Simulation summary

Within r2SCAN, ZrCuGe (Pnma) is found to have an average Bader volume of Zr of 14.8 Å3, an average Bader volume of Cu of 14.1 Å3 and an average Bader volume of Ge of 19.4 Å3.
Within r2SCAN, Sc9Te2 (Cmc21) is found to have an average Bader volume of Sc of 20.8 Å3 and an average Bader volume of Te of 37.1 Å3.